Ru(PF3) adsorbed on Ru(0001) / rev-vdW-DF2 (remark: a bond is so stretched that an adsorbate may be little more than its pieces; a ligand is bound by another atom than usual) / sum of net atomic Bader charges over the adsorbate: -0.09 e / adsorption-induced work function change at a coverage of one adsorbate per 1.02 nm²: -0.19 eV / largest harmonic frequency of the adsorbed species: 801 cm⁻¹
HNMe2 adsorbed on Si(111), with one Cl on each top Si atom, coverage 0.87 per nm², intact / r²SCAN+rVV10 / adsorbate charge state from Bader charge analysis (net charge, electron gain negative): 0.00 e / ΔE_vac on adsorption: 0.19 eV
Ta(N(CH3)2)2(NH3) adsorbed on N-terminated ε-TaN(10-11) / rev-vdW-DF2 / sum of net atomic Bader charges over the adsorbate: 0.06 e / adsorption-induced work function change at a coverage of one adsorbate per 1.12 nm²: -1.51 eV / largest harmonic frequency of the adsorbed species: 3398 cm⁻¹
Cu(hfac)2 adsorbed on Al-terminated θ-CuAl2(001) precovered with 1.6 CH3CH(CH2)CH3 per nm², 1.83 nm² cell, hfac: hexafluoroacetylacetonate / rev-vdW-DF2 (remark: the surface itself rearranges; an adsorbed state may be short-lived; it may split as it lands; the layer has a lower arrangement that the search missed) / sum of net atomic Bader charges over the adsorbate: -5.09 e / ΔΦ (after minus before adsorption): 0.50 eV / largest harmonic frequency of the adsorbed species: 3098 cm⁻¹